First-principles data

gaseous Ru(acac)2(cod)⁻, doublet, anion of: bis(acetylacetonato)(1,5-cyclooctadiene)ruthenium by ωB97X-D3(BJ) => smallest O-Ru-cod angle 108 degrees, largest O-Ru-cod angle 135 degrees